How well do first-principles methods describe Nd3CuSnS7 (P63)?

Density: calculated: r²SCAN 5.08 g/cm³; PBEsol 5.35 g/cm³; HSE06 5.12 g/cm³ | measured: 5.267 g/cm³ (hexagonal, calculated from X-ray cell)